| Compound | Symmetry | System | Functional | Remark | Result | lab value |
|---|---|---|---|---|---|---|
| WMoSSe₃ | - | ultrathin sheet | HSE06 | - | theoretical max. energy gap near EF 2.084 eV; theoretical gap between the highest occupied and lowest unoccupied levels 2.084 eV | - |
| Cu₂TaNb₃Sb₆ | Fmm2, orthorhombic | - | PBEsol+DMFT | - | largest long-lived d-shell local moment in the paramagnetic state 0.184 μB; largest instantaneous d-shell magnetic moment 1.766 μB; mass enhancement m*/m 1.098 | - |
| (101)-oriented TaRu₃Si₂ surface | P4/mmm, tetragonal | 11.1 Å thick layer | r2SCAN | - | nearest-neighbor distance averaged over all atoms 2.462 Å; slab thickness between the outermost nuclei 9.872 Å; shortest nearest-neighbor distance 2.401 Å | - |
| TlNi₃O₆ | C2/m, monoclinic | - | GAM | doubtful: it includes the strain energy of another functional's geometry | E_form -0.37 eV/atom | - |
| Ca4Ir4Ga2SiGe | I4mm | - | HSE12 | - | near-Fermi-level density of states (DOS, window half-width ≈ 0.4 eV) 0.319 states/eV per atom | - |
| LaMo₂Si₂C | P4/mmm, tetragonal | - | r2SCAN | - | theoretical electronic band gap 0.00 eV | - |
| D019 Ti₃In | P6₃/mmc, hexagonal | Ti-site Sc, 1 out of 18 | HSE06 | - | near-Fermi-level density of states (DOS, window half-width ≈ 0.4 eV) 0.760 states/eV per atom | - |
| NH₄At | P4̄3m, cubic | N-site As, 1 out of 8 | r2SCAN | - | substitution energy E_sub 3.00 eV | - |
| MnNi3 | I4/mmm | (100) surface, 3.5 Å film | PBEsol | not the ground state; doubtful | spin polarization ratio near the Fermi energy -63.58 % | - |
| (112̄0)-oriented Zr₄CuC₂N surface | R3̄m, rhombohedral | 4.9 Å thick layer | HSE06 | doubtful: it includes the strain energy of another functional's geometry | E_surf 2.56 J m⁻² | - |
| Sc₂Ti₃Mn₃P₄ | Pmm2, orthorhombic | - | LDA | - | near-Fermi-level density of states (DOS, window half-width ≈ 0.4 eV) 0.676 states/eV per atom; spin polarization ratio near the Fermi energy 6.95 %; largest on-site spin moment 3.169 μB | - |
| Ba₂WMoO₈ | I4̄, tetragonal | O-site Cl (next to 1 W), 1 out of 16 | TASK | - | theoretical max. energy gap near EF 3.678 eV; theoretical gap between the highest occupied and lowest unoccupied levels 0.678 eV | - |
| Ti₆NiAl₂ | P6̄2m, hexagonal | - | r2SCAN+rVV10 | - | near-Fermi-level density of states (DOS, window half-width ≈ 0.4 eV) 1.007 states/eV per atom | - |
| W3MoS6Te2 | P3m1 | neutral S vacancy (site 4 of 6), 36-atom cell, from the pure elements | r2SCAN+D3(BJ) | - | defect formation enthalpy ΔHf 3.86 eV | - |
| Cu2Ge3O8 | C2/m | - | MACE-MPA-0 (machine-learned potential) | not the ground state | modulus of rigidity (Hill average) 56.02 GPa; E_Hill 146.8 GPa; Hill-averaged Poisson ratio 0.311; aggregate compressional wave velocity VP 6.033 km s⁻¹; shear sound speed (polycrystalline) 3.162 km s⁻¹; ΘD (elastic) 476.6 K | - |
| (110)-oriented ordered Hf₀.₆Zr₀.₄C surface | I4/mmm, tetragonal | 9.3 Å thick layer | r2SCAN | - | nearest-neighbor distance averaged over all atoms 2.281 Å; slab thickness between the outermost nuclei 7.000 Å; shortest nearest-neighbor distance 2.223 Å | - |
| (100)-oriented W₂NiP₃ surface | C2/m, monoclinic | 12.1 Å thick layer | HSE06 | - | electron work function 4.66 eV | - |
| Pd2In3 | P-3m1 | As substituting for In (6-fold site), 1 in 18 | PBEsol | - | substitution energy E_sub 0.84 eV | - |
| tetragonal BiOBr | P4/nmm, tetragonal | ultrathin sheet, 2 monolayers | GW (G₀W₀@r2SCAN) | - | theoretical lowest direct band-gap energy E_dir 4.420 eV | bulk BiOBr (P4/nmm): smallest direct gap = 3.0 eV (293 K, optical absorption) |
| MgZr2Al | I4/mmm | neutral H interstitial, 32-atom cell, from the pure elements | PET-OMat-S (machine-learned potential) | - | defect formation enthalpy ΔHf -0.46 eV | - |
| Co₄Pd₃Ni₃ | P3m1, trigonal | Pd-site Zn (site 3 of 3), doped with 11.1% zinc | PBEsol+DMFT | - | largest long-lived d-shell local moment in the paramagnetic state 1.387 μB; largest instantaneous d-shell magnetic moment 1.811 μB | - |
| Cr2Se3 | P-31c | Co substituting for Cr (site 2 of 3), 1 in 16 | r2SCAN | - | near-Fermi-level density of states (DOS, window half-width ≈ 0.4 eV) 0.217 states/eV per atom; spin polarization ratio near the Fermi energy 72.74 %; largest on-site spin moment 3.154 μB | - |
| Sr₃Ca₃Ga₄P₈ | C2, monoclinic | - | PBEsol | - | atomic volume 23.0 Å³/atom | - |
| CoPt₂Ni | I4/mmm, tetragonal | - | r2SCAN | - | magnetization M 0.96 μB per atom | - |